Calculated properties

GaZnY2 (space group P4/mmm, #123)
functional: r2SCAN
electrons per atom (filled shells, Ga 4p): 2.4
band centre from the Fermi level (filled shells, Ga 4p): -1.89 eV

Sr5Cr3O12Cl (space group P63)
functional: r2SCAN+U
electrons per atom (filled shells, Cr 3d): 3.9
band centre from the valence band top (filled shells, Cr 3d): -4.99 eV
electrons per atom (filled shells, Cl 3p): 5.7
band centre from the valence band top (filled shells, Cl 3p): -3.95 eV
electrons per atom (filled shells, O 2p): 5.0
band centre from the valence band top (filled shells, O 2p): -3.97 eV

Ir5Al6 (space group Immm)
functional: r2SCAN
electrons per atom (filled shells, Ir 5d): 8.2
band centre from the Fermi level (filled shells, Ir 5d): -3.56 eV
electrons per atom (filled shells, Al 3p): 2.1
band centre from the Fermi level (filled shells, Al 3p): -4.80 eV

LaY3Ni2 (space group C2/m)
functional: r2SCAN
electrons per atom (filled shells, Ni 3d): 8.9
band centre from the Fermi level (filled shells, Ni 3d): -2.06 eV

InBaF5 (space group C2/c, #15)
functional: r2SCAN
electrons per atom (filled shells, F 2p): 5.7
band centre from the valence band top (filled shells, F 2p): -1.04 eV

AgSbH2Cl8 (space group C2/m, #12)
functional: r2SCAN+rVV10
electrons per atom (filled shells, Ag 4d): 9.9
band centre from the valence band top (filled shells, Ag 4d): -1.72 eV
electrons per atom (filled shells, Sb 5s): 1.3
band centre from the valence band top (filled shells, Sb 5s): -11.26 eV
electrons per atom (filled shells, Sb 5p): 2.2
electrons per atom (filled shells, H 1s): 0.4

K2EuSi4O10F (space group P21/m)
functional: r2SCAN
electrons per atom (filled shells, K 3p): 6.0
band centre from the valence band top (filled shells, K 3p): -11.82 eV
electrons per atom (filled shells, Eu 5d): 1.1
band centre from the valence band top (filled shells, Eu 5d): -3.27 eV
electrons per atom (filled shells, Eu 4f): 6.2
band centre from the valence band top (filled shells, Eu 4f): -0.68 eV

VZrBa2S6 (space group Fm-3m, #225)
functional: r2SCAN
electrons per atom (filled shells, Ba 5p): 6.0
band centre from the Fermi level (filled shells, Ba 5p): -12.68 eV
electrons per atom (filled shells, Zr 4d): 2.8
electrons per atom (filled shells, V 3d): 3.6
band centre from the Fermi level (filled shells, V 3d): -2.78 eV
electrons per atom (filled shells, S 3p): 4.9

V3Ta2Si (space group P63/mmc, #194)
functional: r2SCAN
electrons per atom (filled shells, Ta 5d): 4.1
band centre from the Fermi level (filled shells, Ta 5d): -1.83 eV
electrons per atom (filled shells, V 3d): 4.0
band centre from the Fermi level (filled shells, V 3d): -1.48 eV
electrons per atom (filled shells, Si 3p): 3.1
band centre from the Fermi level (filled shells, Si 3p): -3.67 eV

Y2ScPd9 (space group P4/mmm)
functional: r2SCAN
electrons per atom (filled shells, Y 4d): 2.0
band centre from the Fermi level (filled shells, Y 4d): -2.78 eV
electrons per atom (filled shells, Sc 3d): 1.7
band centre from the Fermi level (filled shells, Sc 3d): -2.56 eV
electrons per atom (filled shells, Pd 4d): 9.4
band centre from the Fermi level (filled shells, Pd 4d): -2.59 eV

AgPd9Fe2 (space group P4/mmm, #123)
functional: r2SCAN
electrons per atom (filled shells, Fe 3d): 6.3
band centre from the Fermi level (filled shells, Fe 3d): -4.04 eV
electrons per atom (filled shells, Pd 4d): 9.3
band centre from the Fermi level (filled shells, Pd 4d): -2.74 eV
electrons per atom (filled shells, Ag 4d): 9.8
band centre from the Fermi level (filled shells, Ag 4d): -4.36 eV

Ga6CuRh (space group Cmmm, #65)
functional: r2SCAN
electrons per atom (filled shells, Rh 4d): 8.4
band centre from the Fermi level (filled shells, Rh 4d): -3.13 eV
electrons per atom (filled shells, Cu 3d): 9.6
band centre from the Fermi level (filled shells, Cu 3d): -3.95 eV
electrons per atom (filled shells, Ga 4s): 1.1
band centre from the Fermi level (filled shells, Ga 4s): -6.46 eV